DFT results

Q: What does LDA give for a Cu1 Ti1(11-20) slab (P-6m2) (5.3-Å-thick slab)?
A: The calculated E_g is 0.00 eV.

Q: What does WC+SOC give for a (0001) film of Ag (about 7 Å thick)?
A: The calculated E_g is 0.00 eV.

Task: estimate the PBE+D3(BJ) result for the (100) surface of Li2Sr2CTe (Pmn21) (8.2 Å film).
Answer: calculated E_g 0.30 eV

Task: estimate the HSE06@PBE result for an Ag1 Cl2 Li1(110) slab (P4/mmm) (5.3-Å-thick slab).
Answer: calculated E_g 3.21 eV